We ran r²SCAN on ordered AuGa0.5Al1.5 (Pn-3m, No. 224) and found that its formation energy is -0.42 eV/atom.